Computed values

[rev-vdW-DF2] bare Cu(100), ordered monolayer of the carboxylic acid C8H8O2 (R-COOH → RCOO* + ½ H2, R = benzyl), 3.94 molecules per nm², 2 per cell (remark: this kind of calculation missed its lab check; such changes were mostly too negative): ΔΦ = -0.63 eV
[r2SCAN-D4//ωB97X-D3(BJ)] gas-phase reaction of the rhodium amidinate complex Rh(Me-amd)(CO)₂ with atomic chlorine to form Rh(CH₃NC(CH₃)NCH₂)(CO)₂ and HCl, Me-amd: N,N'-dimethylacetamidinate (remark: the same calculation in ωB97M-V missed its lab check on activation energies; the saddle lies below the separated products): doublet TS enthalpy relative to isolated reactants (T = 298 K) = -101.9 kJ/mol
[ωB97M-V/SMD//B3LYP-D4] the aqueous oxidation of the Ge-Ge bond of Ge(SiH3)2(OH)-GeH3 (a cluster model of SiGe) by H2O2, 3 further explicit waters, etchant at 1 mol/L, one-step oxidation (remark: this method missed its lab check): electronic energy of the transition state relative to the separated reactants (2 Ge-O bonds form, Ge-Ge breaks and O-O breaks) = 87.9 kJ/mol
[LC-ωPBE-D3(BJ)/SMD//B3LYP-D4] aqueous cleavage of the B-O bond of B(OH)F-OSi(OH)₃ (a cluster model of borosilicate glass) by two HF, associative reaction path, 1 M etchant as a preformed complex, 3 added explicit waters (remark: this method missed its lab check; the change with temperature is unreliable; rough, as its top isn't a saddle; a lower path may exist): log10 k (Eyring, per bond, k in s⁻¹, 80 °C, 1 M preassociated etchant) = 4.5
[ωB97X-D3(BJ)] the gas-phase reaction Hf(MeCp)2(CH3)2 + Si(OH)2(OSiH3)2 → Hf(OSi(OH)(OSiH3)2)(MeCp)2(CH3) + CH4, second reactant: a molecular model of a geminal silanol; surface modeled: silica: S(TS) − S(separated reactants) at 298 K and 1 bar on the singlet spin surface = -230.3 J/(mol K), vibrational zero-point component of Δ‡H on the singlet PES referenced to the separated reactants = 5.2 kJ/mol
[RPBE at r2SCAN's lattice] wurtzite aluminium nitride [No. 186], pair made of zirconium replacing aluminum and a hydrogen interstitial, charge -1, Cs symmetry, local vibrational mode: the 2nd highest of 3: harmonic vibrational frequency = 1495 cm^-1
[harmonic transition-state theory on RPBE//rev-vdW-DF2] formation of MoN* and PF₃* from MoN(PF₃)* on the Mo/N-terminated (001) facet of β-phase Mo₂N (remark: no saddle was found on the path): common logarithm of the rate constant of the back reaction in s⁻¹ per site, at 300 °C and unit coverages = 13.1
[r2SCAN] SiO2 on Si0.5Ge0.5(001) strained to Si, Si dangling bond (backed by two Si and one Ge, a centre of the Pb family) with P in place of the Si near the interface, 0.9 Å into the Si0.5Ge0.5 from interface 1 (remark: one site in one model; not checked against measurements): passivation reaction energy (negative if exothermic) exchanging atoms with black P and Si (Fermi level at mid-gap of Si0.5Ge0.5) = -1.41 eV
[r2SCAN-D4//ωB97X-D3(BJ)] the gas-phase dissociative ionization e⁻ + Zr(SMe)4 → Zr(SMe)3 + SMe⁺ (rearranged) + 2 e⁻ (remark: not checked against measurements): E_th (thermochemical, 0 K) = 11.55 eV
[r2SCAN] B4 zinc monoxide, pair made of lithium replacing zinc and silicon replacing zinc, charge +1, Cs symmetry, local vibrational mode: the 2nd highest of 8 found about its light atoms, mainly a stretch of O-Si (remark: its lab check passed, but had no case like this; further local modes may be missing): harmonic vibrational frequency = 822 cm^-1, harmonic vibrational frequency with silicon-30 substituted for the defect's silicon-28 atom = 810 cm^-1, ¹⁸O-labelled mode wavenumber in the harmonic approximation (label replacing one ¹⁶O at 1.66 Å from the Si of the defect) = 808 cm^-1
[collision-limit rate theory on PBE0-D3(BJ)//ωB97X-D3(BJ)] gas-phase conversion of Ta(CH₃O)₂F₃ to Ta(CH₃O)₃F₂ via protonolysis by CH₃OH with release of HF (remark: the same calculation in ωB97M-V missed its lab check on rates; no saddle was found, and the real rate may be far lower): common logarithm of an upper bound on the second-order rate coefficient in cm³ molecule⁻¹ s⁻¹ at 100 °C in the infinite-pressure limit = -13.9, common logarithm of an upper bound on the second-order rate coefficient in cm³ molecule⁻¹ s⁻¹ at 200 °C in the infinite-pressure limit = -13.2, common logarithm of an upper bound on the second-order rate coefficient in cm³ molecule⁻¹ s⁻¹ at 300 °C in the infinite-pressure limit = -12.7, common logarithm of an upper bound on the second-order rate coefficient in cm³ molecule⁻¹ s⁻¹ at 400 °C in the infinite-pressure limit = -12.3
[HSE06] ordered ZnSe₀.₂₅S₀.₇₅ [No. 215], phosphorus replacing sulfur, atomically ordered alloy (remark: not converged with the cell's size; the host's gap may be too narrow; not checked against measurements): ε(+/0) − E_v = 0.40 eV, E_c − ε(+/0) = 2.63 eV
[r2SCAN on r2SCAN+rVV10 geometries] SiO₂ (amorphous, ordinary density, from bond switching), one HCl molecule, at one cell's bottleneck, in a ring of 7 Si and 7 O atoms, centred 2.36 Å from the nearest atom of the undisturbed glass, closest contact H to O 1.47 Å (remark: not checked against measurements; the glass is a bond-switching model): energy barrier for permeation from the gas phase to the highest saddle point on the most favourable path through the glass = 1.24 eV, diffusion barrier (highest point on the lowest-barrier path through the glass, relative to the lowest-energy site) = 1.38 eV
[HSE06 on r2SCAN geometries] In-Zn-O in the amorphous phase (In:Zn at. ratio 1:3), O atom (bonded to 2 In and 2 Zn; 3.63 Å from the defect) at an O vacancy (charge +2; the missing O was bonded to 3 In and 1 Zn; nearest metals In at 2.0 Å, Zn at 2.3 Å, In at 2.4 Å, In at 2.7 Å and In at 3.5 Å) (remark: such values missed their lab check; a learned potential made the glass; includes a lasting rearrangement of the glass): ¹⁷O quadrupolar coupling constant C_Q = 1.44 MHz
[ωB97X-D3(BJ)] the gas-phase ligand exchange Rh(Me-amd)(CO)2 + AlCl3 → RhCl(CO)2 + Al(Me-amd)Cl2, Me-amd: N,N'-dimethylacetamidinate: Δ_rS(298 K, 1 bar) = 17.4 J/(mol K), ΔZPVE from reactants to products = 0.2 kJ/mol
[HSE06 (partly with r2SCAN force constants) + T-matrix and Boltzmann transport] cubic gallium monoarsenide, tin replacing arsenic, q = +1, S = 2/2, without phonon–carrier scattering, n_def = 1×10²⁰ cm⁻³ (remark: the same calculation in r2SCAN missed its lab check on dopants that give free carriers; the defect's scattering is probably a little low; leaves out scattering by the defect's spin or reorientation; rough, as its electronic state depends on the k-points): mean inverse phonon lifetime at 0.5 THz from defect-induced force-constant changes alone = 0.044 ns⁻¹, mean inverse phonon lifetime at 1 THz from defect-induced force-constant changes alone = 1.0 ns⁻¹, mean inverse phonon lifetime at 1.5 THz from defect-induced force-constant changes alone = 11 ns⁻¹, mean inverse phonon lifetime at 2 THz from defect-induced force-constant changes alone = 69 ns⁻¹, mean inverse phonon lifetime at 3 THz from defect-induced force-constant changes alone = 55 ns⁻¹, mean inverse phonon lifetime at 4 THz from defect-induced force-constant changes alone = 17 ns⁻¹